Computed values

LiLaSn2O6 [Pmm2, No. 25]
functional: DFT (LDA)
crystallographic density D_x: 6.144 g/cc
average nearest-neighbor distance: 2.074 Å
lattice constant a: 4.014 Å
b lattice parameter: 8.091 Å
unit-cell edge length c: 3.988 Å
⟨d_NN⟩ (Li site, 2-fold coordination): 2.020 Å